Relaxed structures from a DFT study of an adatom of Mg on free-standing monolayer 2H-MoTe2

They can include metastable forms and reference structures, such as a clean host or a free molecule. Learned potentials proposed many of the starting structures, and made any amorphous part.

A slab (MgMo36Te72, charge +1, net moment 1 μB), relaxed in rev-vdW-DF2:
109
Lattice="21.2289 0 0 -10.6145 18.3848 0 0 0 20" pbc="T T F"
Te 3.546 2.046 7.139
Te 7.079 2.045 7.132
Te 10.615 2.044 7.126
Te 14.15 2.046 7.133
Te 17.682 2.048 7.139
Te -1.775 5.103 7.141
Te 1.774 5.101 7.141
Te 5.311 5.106 7.133
Te 8.847 5.108 7.125
Te 12.381 5.109 7.125
Te 15.916 5.108 7.134
Te -3.54 8.17 7.129
Te 0.001 8.161 7.137
Te 3.541 8.169 7.128
Te 7.078 8.171 7.125
Te 10.614 8.17 7.124
Te 14.151 8.171 7.127
Te -5.307 11.233 7.129
Te -1.769 11.232 7.131
Te 1.771 11.232 7.13
Te 5.309 11.234 7.127
Te 8.848 11.233 7.132
Te 12.383 11.233 7.133
Te -7.08 14.297 7.14
Te -3.543 14.302 7.136
Te 0.001 14.299 7.129
Te 3.545 14.303 7.135
Te 7.084 14.298 7.14
Te 10.616 14.291 7.138
Te -5.307 17.37 7.14
Te -1.767 17.365 7.128
Te 1.77 17.365 7.128
Te 5.309 17.371 7.141
Te -0.001 2.041 7.173
Te -8.846 17.363 7.173
Te 8.847 17.365 7.172
Mo 7.085 0.002 8.945
Mo 10.616 0.003 8.939
Mo 14.147 0.003 8.945
Mo 5.314 3.066 8.95
Mo 8.849 3.067 8.939
Mo 12.379 3.068 8.939
Mo 3.544 6.131 8.945
Mo 7.081 6.13 8.938
Mo 10.614 6.13 8.937
Mo 14.146 6.13 8.94
Mo 17.684 6.133 8.947
Mo -1.772 9.188 8.942
Mo 1.773 9.188 8.941
Mo 5.311 9.192 8.938
Mo 8.847 9.189 8.938
Mo 12.381 9.189 8.939
Mo 15.92 9.191 8.94
Mo -7.073 12.25 8.946
Mo -3.54 12.254 8.942
Mo 0.001 12.255 8.94
Mo 3.542 12.254 8.94
Mo 7.076 12.25 8.944
Mo 10.615 12.251 8.95
Mo -1.767 15.324 8.941
Mo 1.77 15.324 8.94
Mo 5.317 15.326 8.95
Mo -0.001 -0.001 8.985
Mo 3.558 0.021 8.963
Mo 17.673 0.023 8.963
Mo 1.797 3.068 8.963
Mo 15.915 3.068 8.951
Mo 19.43 3.07 8.963
Mo 0 6.116 8.951
Mo -5.314 15.326 8.95
Mo 8.857 15.294 8.962
Mo 12.377 15.292 8.963
Te 8.849 5.11 10.75
Te 7.091 2.046 10.755
Te 10.614 2.045 10.751
Te 14.137 2.048 10.756
Te -0.001 2.083 10.751
Te 3.567 2.058 10.778
Te 17.661 2.06 10.779
Te -1.783 5.126 10.765
Te 1.782 5.125 10.765
Te 5.319 5.116 10.755
Te 12.378 5.11 10.751
Te 15.909 5.118 10.757
Te -3.542 8.177 10.756
Te 0.002 8.171 10.753
Te 3.544 8.176 10.754
Te 7.079 8.171 10.75
Te 10.614 8.168 10.751
Te 14.149 8.171 10.751
Te -5.303 11.229 10.755
Te -1.767 11.234 10.751
Te 1.77 11.234 10.75
Te 5.305 11.229 10.753
Te 8.843 11.222 10.755
Te 12.387 11.222 10.755
Te -7.063 14.278 10.764
Te -3.534 14.297 10.752
Te 0.002 14.298 10.751
Te 3.537 14.298 10.751
Te 7.067 14.279 10.762
Te 10.616 14.267 10.779
Te -8.809 17.342 10.751
Te 8.81 17.343 10.753
Te -5.282 17.365 10.763
Te -1.76 17.364 10.754
Te 1.763 17.363 10.754
Te 5.284 17.365 10.763
Mg 0.002 0.001 12.876

A slab (MgMo36Te72), relaxed in r2SCAN+rVV10:
109
Lattice="21.2375 0 0 -10.6187 18.3922 0 0 0 20" pbc="T T F"
Te 0 2.026 7.015
Te 3.541 2.045 6.984
Te 7.079 2.044 6.974
Te 10.619 2.043 6.97
Te 14.159 2.044 6.974
Te 17.697 2.044 6.984
Te -1.769 5.1 6.985
Te 1.77 5.1 6.985
Te 5.309 5.109 6.974
Te 8.849 5.109 6.968
Te 12.389 5.109 6.968
Te 15.929 5.109 6.974
Te -3.538 8.174 6.973
Te 0 8.169 6.979
Te 3.539 8.174 6.973
Te 7.079 8.175 6.97
Te 10.619 8.175 6.968
Te 14.159 8.175 6.97
Te -5.31 11.241 6.973
Te -1.77 11.24 6.975
Te 1.77 11.24 6.975
Te 5.31 11.241 6.973
Te 8.849 11.24 6.974
Te 12.389 11.24 6.974
Te -7.088 14.31 6.985
Te -3.545 14.308 6.979
Te 0 14.306 6.975
Te 3.545 14.308 6.979
Te 7.087 14.31 6.985
Te 10.618 14.304 6.985
Te -8.865 17.38 7.015
Te -5.318 17.375 6.985
Te -1.771 17.371 6.973
Te 1.771 17.37 6.973
Te 5.318 17.375 6.985
Te 8.864 17.38 7.015
Mo -0.001 0 8.836
Mo 3.546 0.016 8.785
Mo 7.083 0.001 8.771
Mo 10.619 0 8.766
Mo 14.155 0.001 8.771
Mo 17.691 0.016 8.786
Mo 1.787 3.064 8.786
Mo 5.315 3.069 8.772
Mo 8.85 3.067 8.765
Mo 12.387 3.067 8.765
Mo 15.922 3.069 8.772
Mo 19.45 3.064 8.786
Mo -3.542 6.134 8.771
Mo 0 6.127 8.777
Mo 3.542 6.134 8.771
Mo 7.081 6.132 8.765
Mo 10.619 6.131 8.762
Mo 14.157 6.132 8.765
Mo -5.309 9.196 8.766
Mo -1.771 9.196 8.769
Mo 1.771 9.196 8.769
Mo 5.31 9.196 8.766
Mo 8.85 9.194 8.765
Mo 12.389 9.194 8.765
Mo -7.078 12.259 8.771
Mo -3.541 12.262 8.769
Mo 0 12.262 8.768
Mo 3.541 12.261 8.769
Mo 7.078 12.258 8.771
Mo 10.619 12.255 8.773
Mo -5.313 15.329 8.778
Mo -1.77 15.328 8.769
Mo 1.77 15.328 8.769
Mo 5.313 15.329 8.777
Mo 8.859 15.314 8.786
Mo 12.378 15.313 8.786
Te 7.087 2.047 10.564
Te 10.619 2.045 10.559
Te 14.151 2.047 10.564
Te 0 2.072 10.6
Te 3.561 2.056 10.588
Te 17.676 2.056 10.588
Te -1.776 5.118 10.572
Te 1.777 5.118 10.572
Te 5.316 5.114 10.564
Te 8.851 5.111 10.558
Te 12.387 5.11 10.558
Te 15.922 5.114 10.564
Te -3.541 8.177 10.564
Te 0 8.177 10.565
Te 3.542 8.177 10.564
Te 7.08 8.174 10.56
Te 10.619 8.172 10.558
Te 14.158 8.174 10.56
Te -5.308 11.237 10.564
Te -1.77 11.24 10.563
Te 1.77 11.24 10.563
Te 5.308 11.237 10.564
Te 8.848 11.232 10.564
Te 12.39 11.232 10.564
Te -7.075 14.295 10.572
Te -3.538 14.305 10.566
Te 0 14.305 10.563
Te 3.538 14.304 10.566
Te 7.075 14.295 10.572
Te 10.618 14.281 10.588
Te -8.825 17.357 10.601
Te -5.299 17.372 10.572
Te -1.766 17.371 10.564
Te 1.767 17.371 10.564
Te 5.299 17.372 10.572
Te 8.825 17.357 10.601
Mg 0 0 13.032

A slab (MgMo36Te72), relaxed in rev-vdW-DF2:
109
Lattice="21.2289 0 0 -10.6145 18.3848 0 0 0 20" pbc="T T F"
Te 3.54 2.041 6.846
Te 7.077 2.043 6.838
Te 10.615 2.043 6.836
Te 14.153 2.043 6.84
Te 17.691 2.043 6.847
Te -1.77 5.1 6.848
Te 1.768 5.098 6.847
Te 5.306 5.106 6.839
Te 8.845 5.108 6.835
Te 12.383 5.108 6.836
Te 15.921 5.107 6.841
Te -3.538 8.17 6.84
Te -0.001 8.165 6.843
Te 3.537 8.169 6.839
Te 7.075 8.172 6.835
Te 10.614 8.172 6.835
Te 14.153 8.172 6.838
Te -5.307 11.235 6.84
Te -1.769 11.233 6.841
Te 1.768 11.234 6.839
Te 5.306 11.236 6.837
Te 8.844 11.236 6.838
Te 12.384 11.236 6.84
Te -7.079 14.302 6.846
Te -3.54 14.3 6.843
Te 0 14.299 6.84
Te 3.541 14.302 6.841
Te 7.082 14.304 6.846
Te 10.616 14.298 6.845
Te -5.311 17.366 6.847
Te -1.769 17.364 6.839
Te 1.771 17.364 6.838
Te 5.314 17.366 6.846
Te 0 2.027 6.87
Te -8.856 17.369 6.869
Te 8.86 17.37 6.868
Mo 10.616 0.001 8.647
Mo 8.847 3.066 8.646
Mo 12.383 3.066 8.647
Mo 7.077 6.13 8.646
Mo 10.614 6.13 8.645
Mo 14.15 6.129 8.648
Mo -5.307 9.192 8.649
Mo 1.769 9.191 8.65
Mo 5.307 9.193 8.647
Mo 8.845 9.192 8.646
Mo 12.382 9.192 8.647
Mo 0 12.256 8.649
Mo 3.538 12.256 8.648
Mo 7.074 12.254 8.649
Mo -1.768 15.322 8.65
Mo 1.769 15.322 8.649
Mo 3.545 0.009 8.661
Mo 7.08 0.002 8.65
Mo 14.151 0.001 8.65
Mo 17.687 0.009 8.66
Mo 1.782 3.062 8.66
Mo 5.313 3.065 8.651
Mo 15.918 3.066 8.652
Mo 19.448 3.062 8.661
Mo -3.54 6.13 8.652
Mo 0 6.123 8.656
Mo 3.539 6.128 8.65
Mo -1.77 9.19 8.651
Mo -7.074 12.254 8.652
Mo -3.538 12.256 8.651
Mo 10.613 12.252 8.651
Mo -5.308 15.322 8.656
Mo 5.309 15.322 8.654
Mo 8.854 15.31 8.659
Mo 12.379 15.309 8.66
Mo -10.613 18.383 8.702
Te 7.083 2.046 10.459
Te 10.615 2.045 10.457
Te 14.147 2.045 10.459
Te 17.676 2.05 10.476
Te 0.001 2.064 10.485
Te 3.555 2.05 10.475
Te -1.774 5.111 10.467
Te 1.773 5.11 10.466
Te 5.312 5.109 10.458
Te 8.846 5.109 10.455
Te 12.381 5.109 10.457
Te 15.916 5.11 10.46
Te -3.54 8.172 10.461
Te 0 8.17 10.461
Te 3.54 8.171 10.458
Te 7.076 8.171 10.456
Te 10.613 8.171 10.456
Te 14.15 8.171 10.458
Te -5.306 11.233 10.461
Te -1.768 11.234 10.459
Te 1.769 11.234 10.459
Te 5.305 11.233 10.458
Te 8.843 11.231 10.458
Te 12.383 11.231 10.459
Te -7.072 14.292 10.466
Te -3.535 14.298 10.461
Te 0.001 14.299 10.459
Te 3.537 14.299 10.459
Te 7.074 14.292 10.463
Te 10.615 14.281 10.475
Te -8.824 17.35 10.485
Te -5.298 17.364 10.466
Te -1.765 17.365 10.459
Te 1.768 17.364 10.459
Te 5.301 17.364 10.465
Te 8.827 17.351 10.485
Mg -0.003 0.003 13.165

A slab (MgMo36Te72, charge -1, net moment 1 μB), relaxed in r2SCAN+rVV10:
109
Lattice="21.2375 0 0 -10.6187 18.3922 0 0 0 20" pbc="T T F"
Te 0.003 2.045 6.976
Te 3.54 2.044 6.97
Te 7.081 2.042 6.965
Te 10.621 2.043 6.97
Te 14.158 2.044 6.979
Te 17.698 2.025 7.008
Te -1.769 5.099 6.98
Te 1.771 5.109 6.968
Te 5.311 5.108 6.964
Te 8.851 5.108 6.965
Te 12.39 5.107 6.969
Te 15.93 5.099 6.979
Te -3.538 8.168 6.971
Te 0.001 8.173 6.968
Te 3.54 8.175 6.965
Te 7.08 8.173 6.964
Te 10.621 8.174 6.965
Te 14.161 8.172 6.969
Te -5.308 11.239 6.969
Te -1.768 11.239 6.97
Te 1.772 11.241 6.969
Te 5.311 11.239 6.969
Te 8.85 11.239 6.97
Te 12.39 11.239 6.969
Te -7.083 14.308 6.973
Te -3.538 14.305 6.969
Te 0.006 14.308 6.973
Te 3.548 14.309 6.982
Te 7.078 14.302 6.978
Te 10.613 14.308 6.978
Te -8.854 17.374 6.978
Te -5.308 17.37 6.969
Te -1.766 17.37 6.97
Te 1.779 17.374 6.98
Te 5.325 17.379 7.009
Te 8.837 17.377 7.014
Mo 0.014 0.02 8.776
Mo 3.544 0 8.763
Mo 7.081 0.001 8.759
Mo 10.618 0.002 8.764
Mo 14.153 0.016 8.778
Mo 17.696 0.002 8.826
Mo -1.751 3.06 8.776
Mo 1.775 3.07 8.764
Mo 5.314 3.066 8.757
Mo 8.848 3.064 8.757
Mo 12.385 3.069 8.765
Mo 15.913 3.062 8.777
Mo -3.539 6.128 8.768
Mo 0.006 6.133 8.762
Mo 3.543 6.132 8.757
Mo 7.08 6.13 8.755
Mo 10.619 6.132 8.757
Mo 14.157 6.131 8.763
Mo -5.307 9.195 8.761
Mo -1.769 9.194 8.761
Mo 1.772 9.195 8.759
Mo 5.31 9.193 8.757
Mo 8.851 9.192 8.757
Mo 12.389 9.195 8.758
Mo -7.078 12.261 8.761
Mo -3.538 12.261 8.76
Mo 0.003 12.262 8.761
Mo 3.542 12.256 8.764
Mo 7.078 12.255 8.765
Mo 10.621 12.257 8.763
Mo -8.851 15.329 8.769
Mo -5.308 15.326 8.761
Mo -1.768 15.326 8.762
Mo 1.773 15.328 8.77
Mo 5.322 15.313 8.778
Mo 8.838 15.306 8.777
Te 5.313 5.11 10.548
Te 8.848 5.109 10.547
Te 3.541 8.173 10.55
Te 7.081 8.171 10.548
Te 3.548 2.047 10.552
Te 7.08 2.044 10.551
Te 10.613 2.046 10.554
Te 0.023 2.056 10.577
Te 14.14 2.055 10.577
Te 17.7 2.073 10.588
Te -1.762 5.117 10.559
Te 1.778 5.114 10.554
Te 12.384 5.113 10.554
Te 15.923 5.117 10.56
Te -3.538 8.175 10.555
Te 0.003 8.176 10.552
Te 10.62 8.173 10.55
Te 14.158 8.176 10.552
Te -5.308 11.239 10.552
Te -1.769 11.239 10.551
Te 1.77 11.236 10.553
Te 5.31 11.23 10.555
Te 8.851 11.231 10.553
Te 12.392 11.235 10.552
Te -7.077 14.304 10.554
Te -3.538 14.304 10.553
Te -0.001 14.303 10.556
Te 3.537 14.294 10.561
Te 7.079 14.279 10.578
Te 10.625 14.294 10.562
Te -8.836 17.371 10.562
Te -5.304 17.37 10.552
Te -1.771 17.37 10.553
Te 1.761 17.371 10.562
Te 5.285 17.354 10.588
Te 8.878 17.354 10.578
Mg 7.093 18.383 13.036

A slab (MgMo36Te72, charge -1, net moment 1 μB), relaxed in rev-vdW-DF2:
109
Lattice="21.2289 0 0 -10.6145 18.3848 0 0 0 20" pbc="T T F"
Te 0.002 2.042 6.836
Te 3.539 2.041 6.83
Te 7.078 2.041 6.827
Te 10.617 2.041 6.83
Te 14.154 2.042 6.836
Te -1.768 5.1 6.837
Te 1.77 5.106 6.83
Te 5.309 5.106 6.826
Te 8.847 5.106 6.826
Te 12.386 5.106 6.83
Te 15.924 5.1 6.837
Te -3.536 8.166 6.833
Te 0.001 8.169 6.83
Te 3.539 8.17 6.827
Te 7.078 8.17 6.826
Te 10.617 8.17 6.827
Te 14.155 8.169 6.829
Te -5.306 11.234 6.83
Te -1.767 11.234 6.831
Te 1.771 11.235 6.83
Te 5.309 11.235 6.83
Te 8.847 11.235 6.83
Te 12.385 11.235 6.829
Te -7.078 14.3 6.833
Te -3.537 14.299 6.83
Te 0.005 14.3 6.833
Te 3.545 14.301 6.837
Te 7.078 14.297 6.836
Te 10.611 14.302 6.837
Te -8.849 17.365 6.837
Te -5.307 17.362 6.83
Te -1.767 17.362 6.83
Te 1.776 17.365 6.837
Te 17.693 2.029 6.86
Te 5.32 17.369 6.86
Te 8.836 17.369 6.86
Mo 0.007 0.01 8.648
Mo 3.542 0 8.639
Mo 7.078 -0.001 8.635
Mo 10.614 0 8.639
Mo 14.148 0.01 8.648
Mo -1.755 3.063 8.648
Mo 1.774 3.065 8.64
Mo 5.31 3.064 8.634
Mo 8.846 3.064 8.634
Mo 12.382 3.065 8.639
Mo 15.911 3.063 8.648
Mo -3.537 6.124 8.643
Mo 0.003 6.129 8.639
Mo 3.541 6.128 8.634
Mo 7.078 6.127 8.633
Mo 10.615 6.128 8.634
Mo 14.153 6.129 8.639
Mo -5.306 9.191 8.637
Mo -1.767 9.191 8.637
Mo 1.771 9.191 8.636
Mo 5.309 9.19 8.634
Mo 8.847 9.19 8.634
Mo 12.385 9.191 8.635
Mo -7.075 12.256 8.637
Mo -3.537 12.256 8.637
Mo 0.002 12.255 8.637
Mo 3.539 12.253 8.639
Mo 7.078 12.252 8.639
Mo 10.617 12.253 8.638
Mo -8.846 15.321 8.643
Mo -5.306 15.32 8.637
Mo -1.767 15.32 8.637
Mo 1.773 15.321 8.643
Mo 5.316 15.309 8.648
Mo 8.84 15.309 8.648
Mo 17.692 -0.001 8.688
Te 3.545 2.044 10.444
Te 7.078 2.043 10.442
Te 10.611 2.044 10.444
Te 1.775 5.109 10.444
Te 5.31 5.107 10.441
Te 8.846 5.107 10.441
Te 12.381 5.109 10.444
Te -3.537 8.171 10.445
Te 0.003 8.172 10.444
Te 3.541 8.17 10.442
Te 7.078 8.168 10.441
Te 10.615 8.169 10.442
Te 14.153 8.172 10.444
Te -5.306 11.234 10.444
Te -1.768 11.234 10.444
Te 1.77 11.232 10.444
Te 5.308 11.229 10.444
Te 8.848 11.229 10.444
Te 12.386 11.232 10.444
Te -7.074 14.298 10.445
Te -3.537 14.298 10.444
Te 0.001 14.298 10.446
Te -5.303 17.363 10.444
Te -1.77 17.363 10.444
Te 0.016 2.05 10.461
Te 14.14 2.05 10.461
Te 17.692 2.065 10.467
Te -1.763 5.112 10.451
Te 15.919 5.112 10.451
Te 3.537 14.291 10.451
Te 7.078 14.281 10.461
Te 10.619 14.291 10.45
Te -8.836 17.363 10.451
Te 1.763 17.363 10.451
Te 5.288 17.35 10.467
Te 8.867 17.351 10.467
Mg 17.69 0 13.174

A slab (MgMo36Te72, charge -2, net moment 2 μB), relaxed in r2SCAN+rVV10:
109
Lattice="21.2375 0 0 -10.6187 18.3922 0 0 0 20" pbc="T T F"
Te 7.079 14.237 7.017
Te 7.079 2.04 7.113
Te -0.004 2.09 7.085
Te 3.526 2.051 7.121
Te 10.632 2.052 7.121
Te 14.162 2.09 7.085
Te -1.775 5.103 7.13
Te 1.768 5.125 7.111
Te 5.306 5.111 7.11
Te 8.852 5.111 7.11
Te 12.391 5.125 7.112
Te 15.934 5.103 7.13
Te -3.539 8.173 7.111
Te -0.006 8.179 7.11
Te 3.533 8.182 7.108
Te 7.079 8.171 7.105
Te 10.626 8.182 7.108
Te 14.164 8.18 7.11
Te -5.306 11.237 7.114
Te -1.772 11.237 7.114
Te 1.763 11.245 7.11
Te 5.308 11.231 7.117
Te 8.85 11.231 7.117
Te 12.396 11.245 7.11
Te -7.065 14.297 7.098
Te -3.539 14.303 7.115
Te -0.013 14.298 7.098
Te 3.539 14.308 7.145
Te 10.62 14.308 7.145
Te -8.862 17.371 7.138
Te -5.316 17.367 7.117
Te -1.763 17.368 7.117
Te 1.784 17.372 7.138
Te 17.698 2.003 7.156
Te 5.291 17.335 7.213
Te 8.867 17.335 7.213
Mo 3.545 0.009 8.909
Mo 10.613 0.01 8.909
Mo 0.051 0.138 8.924
Mo 14.107 0.138 8.924
Mo -1.749 3.063 8.923
Mo 1.752 3.094 8.911
Mo 5.309 3.07 8.902
Mo 8.849 3.07 8.902
Mo 12.406 3.094 8.911
Mo 15.908 3.064 8.923
Mo -3.539 6.144 8.915
Mo 0.002 6.145 8.908
Mo 3.539 6.143 8.901
Mo 7.079 6.132 8.899
Mo 10.62 6.143 8.901
Mo 14.157 6.145 8.908
Mo -5.304 9.194 8.906
Mo -1.775 9.194 8.906
Mo 1.76 9.2 8.903
Mo 5.309 9.181 8.901
Mo 8.85 9.181 8.901
Mo 12.399 9.2 8.903
Mo 3.53 12.236 8.907
Mo 10.629 12.236 8.907
Mo -7.067 12.267 8.907
Mo -3.539 12.257 8.906
Mo -0.011 12.267 8.907
Mo 7.079 12.268 8.909
Mo 5.43 15.17 8.921
Mo 8.729 15.17 8.921
Mo -8.791 15.302 8.917
Mo -5.311 15.313 8.907
Mo -1.767 15.313 8.907
Mo 1.713 15.303 8.917
Mo -3.539 18.387 8.904
Mo 17.698 -0.002 8.976
Te 7.079 2.042 10.692
Te 3.535 2.055 10.694
Te 10.623 2.055 10.694
Te 17.698 2.058 10.741
Te -1.768 5.122 10.702
Te 1.775 5.131 10.701
Te 5.309 5.113 10.691
Te 8.85 5.113 10.691
Te 12.384 5.132 10.701
Te 15.926 5.122 10.702
Te -3.539 8.181 10.707
Te -0.002 8.183 10.701
Te 3.535 8.181 10.695
Te 7.079 8.169 10.695
Te 10.624 8.181 10.695
Te 14.161 8.183 10.701
Te -5.306 11.237 10.699
Te -1.773 11.237 10.699
Te 1.762 11.24 10.7
Te 5.307 11.223 10.694
Te 8.852 11.223 10.694
Te 12.397 11.24 10.7
Te -7.057 14.292 10.723
Te -3.539 14.302 10.699
Te -0.021 14.292 10.723
Te 3.53 14.29 10.686
Te 10.629 14.29 10.686
Te 5.25 17.308 10.674
Te 8.908 17.308 10.674
Te -8.841 17.37 10.696
Te -5.311 17.369 10.695
Te -1.768 17.369 10.695
Te 1.762 17.37 10.696
Te 0.016 2.103 10.765
Te 14.142 2.103 10.765
Te 7.079 14.216 10.829
Mg 7.08 18.262 12.983

A slab (MgMo36Te72, charge -2, net moment 2 μB), relaxed in rev-vdW-DF2:
109
Lattice="21.2289 0 0 -10.6145 18.3848 0 0 0 20" pbc="T T F"
Te 0.001 2.04 6.814
Te 3.537 2.039 6.81
Te 7.076 2.038 6.804
Te 10.615 2.039 6.81
Te 14.152 2.04 6.813
Te 17.691 2.03 6.839
Te -1.769 5.098 6.817
Te 1.769 5.103 6.809
Te 5.307 5.103 6.805
Te 8.845 5.103 6.805
Te 12.383 5.103 6.809
Te 15.922 5.098 6.817
Te -3.538 8.163 6.809
Te 0 8.167 6.808
Te 3.538 8.168 6.803
Te 7.076 8.168 6.804
Te 10.615 8.168 6.803
Te 14.153 8.167 6.808
Te -5.308 11.231 6.808
Te -1.768 11.231 6.808
Te 1.77 11.233 6.807
Te 5.308 11.233 6.808
Te 8.845 11.233 6.809
Te 12.383 11.233 6.807
Te -7.08 14.298 6.809
Te -3.538 14.296 6.807
Te 0.004 14.298 6.808
Te 3.543 14.3 6.815
Te 7.077 14.296 6.813
Te 10.61 14.299 6.816
Te -8.851 17.363 6.817
Te -5.308 17.36 6.808
Te -1.768 17.36 6.808
Te 1.774 17.363 6.816
Te 5.316 17.366 6.839
Te 8.837 17.366 6.839
Mo 0.007 0.01 8.626
Mo 7.076 -0.002 8.61
Mo 14.145 0.011 8.625
Mo -1.755 3.059 8.626
Mo 1.771 3.062 8.616
Mo 5.311 3.06 8.61
Mo 8.842 3.06 8.61
Mo 12.382 3.061 8.616
Mo 15.907 3.059 8.626
Mo -3.538 6.125 8.619
Mo 0.003 6.126 8.614
Mo 3.54 6.128 8.609
Mo 7.076 6.125 8.608
Mo 10.613 6.128 8.609
Mo 14.15 6.127 8.614
Mo -5.305 9.188 8.612
Mo -1.771 9.188 8.612
Mo 1.772 9.188 8.61
Mo 5.306 9.187 8.609
Mo 8.847 9.187 8.609
Mo 12.381 9.188 8.61
Mo -7.077 12.255 8.612
Mo -3.538 12.253 8.611
Mo 0.001 12.255 8.611
Mo 3.538 12.251 8.613
Mo 7.076 12.252 8.615
Mo 10.615 12.251 8.614
Mo -5.309 15.316 8.612
Mo -1.767 15.316 8.612
Mo 1.769 15.318 8.618
Mo 5.316 15.305 8.624
Mo 8.837 15.305 8.625
Mo 12.383 15.317 8.618
Mo -7.074 18.382 8.615
Mo -0.003 18.382 8.614
Mo 7.076 18.383 8.659
Te 0.014 2.047 10.437
Te 3.543 2.041 10.417
Te 7.076 2.039 10.416
Te 10.609 2.041 10.417
Te 14.139 2.047 10.437
Te 17.691 2.062 10.439
Te -1.765 5.11 10.424
Te 1.774 5.107 10.418
Te 5.309 5.104 10.413
Te 8.844 5.104 10.413
Te 12.379 5.107 10.417
Te 15.917 5.11 10.423
Te -3.538 8.17 10.419
Te 0.001 8.171 10.416
Te 3.539 8.167 10.415
Te 7.076 8.166 10.412
Te 10.613 8.167 10.416
Te 14.151 8.17 10.416
Te -5.307 11.232 10.415
Te -1.769 11.232 10.414
Te 1.768 11.23 10.416
Te 5.306 11.227 10.416
Te 8.846 11.227 10.416
Te 12.385 11.23 10.416
Te -7.075 14.295 10.419
Te -3.538 14.295 10.415
Te -0.001 14.295 10.418
Te 3.535 14.289 10.422
Te 7.076 14.281 10.436
Te 10.618 14.289 10.424
Te 5.287 17.349 10.436
Te 8.864 17.349 10.436
Te -8.837 17.36 10.424
Te -5.304 17.359 10.416
Te -1.772 17.359 10.416
Te 1.761 17.36 10.423
Mg 7.076 18.367 13.197
